First-principles data

PBEsol on HSE06 geometries run on monoclinic gallium sesquioxide, nearest-neighbor Zr_Ga–Be_Ga pair, charge +1, spin 1/2, on the Ga site with 4 O at a mean 1.84 Å and the Ga site with 6 O at a mean 2.00 Å, about C1 symmetry, nucleus: Zr with 6 O at 2.02 to 2.16 Å, part of the defect, 4.69 Å from the atom with the most spin finished: quadrupole coupling eQVzz/h of ⁹¹Zr = -28.8 MHz, net spin on the atom (in its Voronoi cell) = 0.000 electrons
PBEsol ΔSCF on r2SCAN+rVV10 geometries run on hydroxyl-terminated wurtzite ZnO(0001) with bridging OH at a surface density of 5.6 nm⁻², surface O atom (bonded to H and Zn, and to In of the adsorbate; 0.6 Å above the adsorbate-free surface's top heavy atom) beside the adsorbed product of the step O-H* + InCp → O-In* + CpH, coverage 0.92 per nm² (remark: its lab check passed, but had no case like this; the slab has an unscreened polarization field; the slab's own field lowers the top's lines by roughly 0.2 eV against the substrate's; the product may have lower forms) finished: core-level O 1s binding energy (from the vacuum level of the adsorbate-free surface, calibrated to one measured line) = 534.58 eV, core-level O 1s binding-energy shift (relative to the substrate's own line) = 1.06 eV
r2SCAN+rVV10 run on bilayer of MoSiGeN4 (N-Si-N-Mo-N-Ge-N from the bottom) on WSi2N4 midway between AbBcBbA BcCaCcB and AbBcBbA CaAbAaC stacking, sites lettered from the bottom, anions in capitals, strained to a common lattice (remark: not checked against measurements) finished: energy relative to AbBcBbA BcCaCcB stacking = 13.46 meV per unit cell, interlayer spacing between the facing atomic planes = 3.072 Å, electrostatic potential step (vacuum above minus below) = -579.7 mV
GGA-PBEsol run on bare TiN(100), band of the umbrella of CH3 bonded to Si (3 modes per cell) at the reacting site after the step SiMe3Cl → SiMe3* + Cl*, 1.2 nm² cell (remark: not checked against measurements; the product may have lower forms) finished: infrared intensity (per cell, field normal to the surface) = 16 km/mol
r2SCAN-D4/SMD//B3LYP-D4 with no outer waters and a literature proton hydration energy run on the aqueous half-reaction [WO2F2(OH)2]²⁻ + e⁻ ⇌ [WO2F2(OH)2]³⁻ (remark: the same calculation in ωB97M-V/SMD missed its lab check; the method's mean absolute error on like measurements is 0.26 V) finished: standard reduction potential vs SHE = -2.55 V
HSE06 on r2SCAN geometries run on amorphous In-Ga mixed oxide with a molar In-to-Ga ratio of 1:2, Ga atom (neighbours O at 1.80, 1.81, 1.83 and 1.93 Å; nearest metal Ga at 2.82 Å; 2.68 Å from the defect) at an O vacancy (charge +2; the missing O was bonded to 2 Ga; nearest metals Ga at 1.9 Å, Ga at 2.7 Å, Ga at 2.8 Å, In at 2.8 Å and Ga at 3.1 Å) (remark: such values missed their lab check; a learned potential made the glass) finished: quadrupole coupling C_Q of ⁷¹Ga = 25.6 MHz, field-gradient asymmetry η = 0.26
r²SCAN run on Mo₂C (molybdenum hemicarbide) (Pbcn, no. 60), bound S–vacancy pair, with the vacancy on the Mo site,, S next to 4 Mo and 2 C, host C displaced off the lattice sites finished: Bader charge of S = -0.88 e, Bader volume of S = 16.6 Å³
PBEsol ΔSCF on r2SCAN+rVV10 geometries run on Ru(0001), with a quarter layer of O in hcp hollows (2×2), C atom (in C8H20N2Si; bonded to 2 H, N and C; C-N 1.50 Å, C-C 1.52 Å; one of 2 alike) of reacted SiH2(NEt2)2 (split into C8H20N2Si (on O and Ru) and 2 × H (on Ru)), coverage 0.57 per nm² (remark: its lab check passed, but had no case like this; other products may be lower) finished: core-level C 1s binding energy (from the Fermi level, calibrated to one measured line) = 285.38 eV
HSE06 (relaxed in HSE06) run on Cl_O defect in a-In-Zn-O (In/Zn = 1/3), at an O site originally bonded to In at 2.08 Å, In at 2.11 Å, Zn at 2.15 Å, In at 2.35 Å (remark: a learned potential made the glass; not checked against measurements; one site in one model; includes a lasting rearrangement of the glass) finished: reaction energy of filling the O vacancy (negative if favourable) (from ½Cl2, charge 0 when empty and +1 when filled, Fermi level at the conduction band minimum) = -1.24 eV, reaction energy of filling the O vacancy (negative if favourable) (from ½Cl2, charge +2 when empty and +1 when filled, Fermi level at the conduction band minimum) = -0.75 eV
r2SCAN+rVV10 run on SiO₂(101) (α-cristobalite, 4.9 single silanols/nm²), band of the C-C stretch of CH bonded to two C and Hf (mixed with the bend of CH bonded to two C and Hf; the higher in wavenumber of 2 such; 4 modes per cell) at the reacting site after the step O-Hf(C5H5)2Cl* + H2O → O-Hf(C5H5)2(OH)* + HCl (earlier: HfCp2Cl2 binds at O-H and loses Cl as HCl), 1.6 nm² cell (remark: such values missed their lab check in r2SCAN+rVV10; the product may have lower forms) finished: harmonic wavenumber (intensity-weighted mean) = 1395 cm-1, harmonic wavenumber with D in place of H = 1368 cm-1
one-shot HSE06 on r2SCAN+rVV10 orbitals and geometries run on a free-standing (101) film of 6 cation layers cut from anatase (I41/amd) TiO2, 2×1 cell, bare, doped with 2 Nd for Ti and 1 O vacancy per 39 Å² cell, dopants in the second cation layer (remark: not checked against measurements; includes a move of the O vacancy to the surface; the k-mesh can miss a band edge; 4f levels left out) finished: ionisation energy (face near the dopants) = 8.15 eV, ionisation energy (far face) = 8.39 eV
r2SCAN+rVV10 on rev-vdW-DF2 geometries run on bare rutile TiO2(110), ordered monolayer of the carboxylic acid C12H24O3 (R-COOH → RCOO* + H*, R = 11-hydroxyundecyl, H* on a surface anion) (remark: not checked against measurements; sensitive to the slab's thickness; a small difference, which magnifies errors) finished: reaction energy per added molecule (on going from 2.61 to 3.49 per nm², negative if favourable) = -2.5 eV
r2SCAN molecular dynamics run on monolayer of MoS₂ with S replaced by O at 0.7 per nm², recoil ejection of MoO from the surface, kick along the outward normal to the group MoO as a whole with ligands that it shared with its neighbours, which has 5 Mo-S and 2 O-Mo bonds to the surface and whose Mo lies 1.63 Å below the highest atom, 1.40 nm² cell at 0 K, one trajectory after a recoil of 19.47 eV finished: force pulling the MoO back (at 98.91 fs) = 1.53 eV/Å, force pulling the MoO back (at 118.22 fs) = 2.59 eV/Å, force pulling the MoO back (at 140.23 fs) = 1.90 eV/Å, force pulling the MoO back (at 166.65 fs) = 1.54 eV/Å, force pulling the MoO back (at 199.31 fs) = 0.68 eV/Å, force pulling the MoO back (at 238.52 fs) = 0.52 eV/Å
HSE run on a Si vacancy near the interface of Si2N2O on Si(001), 5.2 Å into the Si from interface 1, at a site bonded to 4 Si (remark: one site in one model; one charge is only metastable; a nearby site is lower; a lower state of another sort isn't counted; this method missed its lab check) finished: transition level above valence band of amorphous Si2N2O (+1/0) = 1.26 eV, transition level below conduction band of amorphous Si2N2O (+1/0) = 3.75 eV, transition level above valence band of Si (-1/-2) = 1.14 eV, transition level below conduction band of Si (-1/-2) = -0.02 eV, transition level above valence band of amorphous Si2N2O (-1/-2) = 2.63 eV, transition level below conduction band of amorphous Si2N2O (-1/-2) = 2.38 eV
r²SCAN run on amorphous Ga-Zn mixed oxide with a molar Ga-to-Zn ratio of 5:1, Ga atom (bonded to 4 O; 3.30 Å from the defect) at an O vacancy holding two H (charge +2; as one H on metal and a hydroxyl; the missing O was bonded to 2 Ga and 1 Zn; nearest metals Ga at 1.8 Å, Ga at 2.1 Å, Zn at 2.5 Å, Ga at 2.9 Å and Ga at 3.1 Å) (remark: such values missed their lab check; a learned potential made the glass; the sign means little, as η is near 1) finished: quadrupole coupling C_Q of ⁷¹Ga = 19.8 MHz, field-gradient asymmetry η = 0.92
PBE0-D3(BJ) on r2SCAN+rVV10 geometries run on glassy Zr₂Al₂O₇, reaction Zr-O + H2 → Zr-H + H-O of one molecule with one Zr-O bond, at one 2.12 Å bond picked for a low transition state, with the attacked Zr bonded to 6 O, and the leaving O to 2 Al and 1 Zr at angles of 108° and 130° to the bond (remark: not checked against measurements; a learned potential made the glass; the search is unsure in glasses with a metal) finished: energy of the molecule beside the bond before it reacts (relative to the free gas and the empty glass) = 0.27 eV
r2SCAN+rVV10 run on Ir(111) with no preadsorbed species, band of the skeletal bend at B bonded to two F and Ir (mixed with the Ir-B stretch of B bonded to two F and Ir; symmetric B-F stretch of F bonded to B; the higher in wavenumber of 2 such; one mode per cell) at the reacting site before the step F* + BF2* → BF3 (earlier: BF3 dissociates at its bond to F), 1.0 nm² cell (remark: not checked against measurements) finished: infrared intensity (per cell, field normal to the surface) = 30 km/mol
HSE run on alpha-aluminum(III) oxide, nearest-neighbor Ca_Al–C_O pair, in its lowest form at each charge (remark: the pair may not be bound; not checked against measurements) finished: transition level above valence band (-1/-2) = 4.71 eV, pressure coefficient of the transition level's height above the valence band (-1/-2) = 17 meV/GPa, pressure coefficient of the transition level's depth below the conduction band (-1/-2) = 34 meV/GPa
r²SCAN run on TiAlN₂ (I4₁/amd, no. 141), bound Cl–vacancy pair, with the vacancy on the Al site, (remark: not checked against measurements; the small cell strains the interstitial, raising its energy; the lone vacancy reconstructs, with one Ti atom moved from its own site to a site of Al) finished: log10 of the vacancies per host atom needed to trap half of the Cl (100 °C) = -21.4, log10 of the vacancies per host atom needed to trap half of the Cl (400 °C) = -11.7, log10 of the vacancies per host atom needed to trap half of the Cl (800 °C) = -7.2
rev-vdW-DF2 run on Si(100)-(2×1), with one NH2 and one H on each dimer, and every NH2 on the same side of the row, band of the symmetric C-H stretch of CH3 bonded to C (3 modes per cell) at the reacting site after the step N-H* + Hf(NEtMe)4 → N-Hf(NEtMe)3* + HNEtMe, 1.2 nm² cell (remark: the product may have lower forms) finished: mean length of the stretching bonds = 1.104 Å
r2SCAN ΔSCF on HSE06 geometries run on layer of SiO₂ on top of Si₃N₄, Si atom (bonded to 1 O at 1.71 Å, 3 N at 1.75 to 1.81 Å and 1 Se at 2.44 Å; bonded to the added Se; 2.0 Å into the amorphous Si3N4 from the interface) at an N dangling bond (backed by two Si) with Se in place of the N (charge -2; 3.7 Å into the amorphous Si3N4 from the interface) in a stack (remark: atoms' shifts narrowly missed their lab check; one small model of the interface; atoms move off their sites; the frozen core made Si's shifts 12% too large in test molecules) finished: core-level Si 2p binding-energy shift (relative to the same atom without the defect) = -1.88 eV
r²SCAN run on a Si vacancy near the interface of nitrided SiO2 on the polar faces of 4H-SiC, 3.8 Å into the 4H-SiC from interface 2, the C face, (000-1), of 4H-SiC against nitrided SiO2, at a site bonded to 4 C (remark: one site in one model; a metastable level in HSE06; the defect moves or rebonds away from this site; its rebonding leaves an atom further out short of a bond; the same calculation in HSE06 missed its lab check) finished: transition level above valence band of 4H-SiC (+1/0) = 1.77 eV
r2SCAN+rVV10 run on CO adsorbed on a bare NiO(100) slab, coverage 0.73 per nm², intact (remark: no Hubbard U) finished: net Bader charge on the adsorbate = -0.06 e, vacuum level shift on adsorption = -0.03 eV, magnitude of the adsorbate's Hirshfeld spin moment = 0.02 μB
PBEsol ΔSCF on r2SCAN+rVV10 geometries run on AlN(0001), with three F for every four top Al atoms, surface F atom (bonded to Al, and to Zn of the adsorbate; 0.1 Å below the adsorbate-free surface's top heavy atom; one of 3 alike) beside reacted ZnEt2 (split into C2H5Zn (on F) and C2H5 (on Al)), coverage 1.00 per nm² (remark: its lab check passed, but had no case like this; the slab has an unscreened polarization field; the slab's own field lowers the top's lines by roughly 0.55 eV against the substrate's; other products may be lower) finished: core-level F 1s binding energy (from the vacuum level of the adsorbate-free surface, calibrated to one measured line) = 691.35 eV